Benchmark for Ni21In2P6 (Fm-3m)

Lattice constant a
- calculated, PBE: 11.09 Å
- expt.: 11.112 Å (C6Cr23 type)